First-principles data

| formula | system | functional | remark | result |
|---|---|---|---|---|
| amorphous indium zinc oxide with an atomic In:Zn ratio of 1:2 | Zn atom (bonded to 4 O; 2.88 Å from the defect) at an O vacancy holding two H (charge 0; as two H on metals; the missing O was bonded to 1 In and 3 Zn; nearest metals Zn at 1.9 Å, Zn at 2.0 Å, In at 2.1 Å, Zn at 2.7 Å and Zn at 2.9 Å) | LAK on r2SCAN geometries | such values missed their lab check; a learned potential made the glass | ⁶⁷Zn NQCC (C_Q) 46.3 MHz |
| amorphous In-Zn oxide (In:Zn = 2:1) | Zn atom (bonded to 4 O at 1.94 to 2.16 Å), defect-free, quenched sample 7 | LAK on r2SCAN geometries | such values missed their lab check; a learned potential made the glass | ⁶⁷Zn NQCC (C_Q) 25.0 MHz |
| amorphous gallium zinc oxide with an atomic Ga:Zn ratio of 1:2 | Zn atom (bonded to 4 O; 3.97 Å from the defect) at an O vacancy (charge 0; the missing O was bonded to 1 Ga and 2 Zn; nearest metals Zn at 1.6 Å, Zn at 1.6 Å, Ga at 1.6 Å, Zn at 3.3 Å and Zn at 3.4 Å) | r2SCAN meta-GGA | such values missed their lab check; a learned potential made the glass | ⁶⁷Zn NQCC (C_Q) -27.4 MHz; EFG asymmetry parameter η 0.59 |
| a-In–Ga–Zn–O with cation ratio In:Ga:Zn = 2:1:3 | Zn atom (bonded to 5 O at 1.95 to 2.18 Å), defect-free, quenched sample 5 | LAK on r2SCAN geometries | such values missed their lab check; a learned potential made the glass | ⁶⁷Zn NQCC (C_Q) -27.4 MHz |
| amorphous gallium zinc oxide with an atomic Ga:Zn ratio of 1:1 | Zn atom (bonded to 4 O; 3.69 Å from the defect) at interstitial H (charge +1; as a hydroxyl; nearest metals Ga at 2.3 Å, Zn at 2.4 Å, Zn at 2.5 Å, Ga at 2.7 Å and Ga at 2.8 Å) | HSE06 on r2SCAN geometries | such values missed their lab check; a learned potential made the glass | ⁶⁷Zn NQCC (C_Q) 29.7 MHz |
| amorphous In-Zn oxide (In:Zn = 1:5) | Zn atom (bonded to 4 O at 1.89 to 2.06 Å), defect-free, quenched sample 3 | r2SCAN with semicore states | such values missed their lab check; a learned potential made the glass | ⁶⁷Zn NQCC (C_Q) -20.9 MHz |
| a-In–Ga–Zn–O with cation ratio In:Ga:Zn = 5:1:6 | Zn atom (bonded to 4 O at 1.91 to 2.04 Å), defect-free, quenched sample 5 | r2SCAN with semicore states | such values missed their lab check; a learned potential made the glass | ⁶⁷Zn NQCC (C_Q) 16.8 MHz |
| amorphous indium zinc oxide with an atomic In:Zn ratio of 1:3 | Zn atom (bonded to 4 O; 3.53 Å from the defect) at an O vacancy (charge +2; the missing O was bonded to 1 In and 3 Zn; nearest metals Zn at 2.1 Å, Zn at 2.1 Å, In at 2.5 Å, Zn at 2.8 Å and In at 3.3 Å) | HSE06 on r2SCAN geometries | such values missed their lab check; a learned potential made the glass | ⁶⁷Zn NQCC (C_Q) -15.8 MHz |
| a-In–Ga–Zn–O with cation ratio In:Ga:Zn = 3:1:2 | Zn atom (bonded to 5 O; 3.51 Å from the defect) at interstitial H (charge +1; as a hydroxyl; nearest metals In at 2.5 Å, Ga at 2.5 Å, In at 2.6 Å, In at 2.7 Å and Zn at 2.8 Å) | r2SCAN meta-GGA | such values missed their lab check; a learned potential made the glass | ⁶⁷Zn NQCC (C_Q) -16.1 MHz; EFG asymmetry parameter η 0.87 |
| amorphous gallium zinc oxide with an atomic Ga:Zn ratio of 1:5 | Zn atom (bonded to 4 O at 1.91 to 2.14 Å), defect-free, quenched sample 3 | r2SCAN with semicore states | such values missed their lab check; a learned potential made the glass | ⁶⁷Zn NQCC (C_Q) 46.2 MHz |
| amorphous indium zinc oxide with an atomic In:Zn ratio of 1:1 | Zn atom (bonded to 4 O at 1.88 to 1.97 Å), defect-free, quenched sample 7 | r2SCAN with semicore states | such values missed their lab check; a learned potential made the glass | ⁶⁷Zn NQCC (C_Q) 22.5 MHz |
| a-In–Ga–Zn–O with cation ratio In:Ga:Zn = 3:2:1 | Zn atom (bonded to 3 O; to 4 O without the defect; 2.31 Å from the defect) at an O vacancy with one H 2.9 Å away (charge -1; as H on metal; the missing O was bonded to 1 In, 1 Ga and 2 Zn; the metals nearest to the vacant site are Ga at 1.7 Å, In at 1.9 Å, Zn at 2.2 Å, Zn at 2.3 Å and In at 3.6 Å) | r2SCAN meta-GGA | such values missed their lab check; a learned potential made the glass; it may ionize in a larger cell; metals trap two of the electrons, and in HSE06 such forms are almost never as stable as charge +1 | ⁶⁷Zn NQCC (C_Q) 42.1 MHz; EFG asymmetry parameter η 0.74 |
| a-In–Ga–Zn–O with cation ratio In:Ga:Zn = 1:1:2 | Zn atom (bonded to 4 O; to 5 O without the defect; 2.62 Å from the defect) at an O vacancy holding two H (charge +2; as one H on metal and a hydroxyl; the missing O was bonded to 2 In and 2 Zn; nearest metals Zn at 1.9 Å, In at 2.2 Å, In at 2.5 Å, Zn at 2.6 Å and Ga at 3.3 Å) | LAK on r2SCAN geometries | such values missed their lab check; a learned potential made the glass | ⁶⁷Zn NQCC (C_Q) 20.8 MHz |
| a-In–Ga–Zn–O with cation ratio In:Ga:Zn = 4:1:1 | Zn atom (bonded to 3 O; to 4 O without the defect; 2.49 Å from the defect) at an O vacancy (charge 0; the missing O was bonded to 3 In and 1 Zn; nearest metals In at 1.9 Å, In at 2.2 Å, Zn at 2.5 Å, In at 2.6 Å and Ga at 3.2 Å) | HSE06 on r2SCAN geometries | such values missed their lab check; a learned potential made the glass | ⁶⁷Zn NQCC (C_Q) 54.1 MHz |
| a-In–Ga–Zn–O with cation ratio In:Ga:Zn = 1:3:6 | Zn atom (bonded to 4 O; 3.93 Å from the defect) at interstitial H (charge -1; as a hydroxyl; nearest metals Zn at 2.6 Å, Zn at 2.7 Å, Zn at 2.9 Å, Ga at 3.0 Å and In at 3.2 Å) | LAK on r2SCAN geometries | such values missed their lab check; a learned potential made the glass; it may ionize in a larger cell; metals trap two of the electrons, and in HSE06 such forms are almost never as stable as charge +1 | ⁶⁷Zn NQCC (C_Q) 29.7 MHz |
| a-In–Ga–Zn–O with cation ratio In:Ga:Zn = 2:1:1 | Zn atom (bonded to 4 O at 1.92 to 2.10 Å), defect-free, quenched sample 8 | r2SCAN with semicore states | such values missed their lab check; a learned potential made the glass | ⁶⁷Zn NQCC (C_Q) 27.5 MHz |
| a-In–Ga–Zn–O with cation ratio In:Ga:Zn = 4:2:3 | Zn atom (bonded to 4 O; 3.64 Å from the defect) at an O vacancy (charge 0; the missing O was bonded to 1 In, 1 Ga and 1 Zn; nearest metals Ga at 1.7 Å, Zn at 1.9 Å, In at 2.4 Å, Zn at 3.0 Å and Zn at 3.5 Å) | r2SCAN meta-GGA | such values missed their lab check; a learned potential made the glass | ⁶⁷Zn NQCC (C_Q) 26.6 MHz; EFG asymmetry parameter η 0.20 |
| amorphous gallium zinc oxide with an atomic Ga:Zn ratio of 2:1 | Zn atom (bonded to 4 O; 2.93 Å from the defect) at an O vacancy holding one H (charge +1; as H on metal; the missing O was bonded to 3 Ga; nearest metals Ga at 1.7 Å, Ga at 2.1 Å, Ga at 3.0 Å, Ga at 3.0 Å and Zn at 3.1 Å) | LAK on r2SCAN geometries | such values missed their lab check; a learned potential made the glass | ⁶⁷Zn NQCC (C_Q) -32.8 MHz |
| a-In–Ga–Zn–O with cation ratio In:Ga:Zn = 1:1:4 | Zn atom (bonded to 4 O; 3.88 Å from the defect) at an O vacancy (charge 0; the missing O was bonded to 4 Zn; nearest metals Zn at 1.6 Å, Zn at 1.9 Å, Zn at 1.9 Å, Zn at 3.0 Å and In at 3.6 Å) | r2SCAN meta-GGA | such values missed their lab check; a learned potential made the glass; the sign means little, as η is near 1 | ⁶⁷Zn NQCC (C_Q) 17.1 MHz; EFG asymmetry parameter η 0.90 |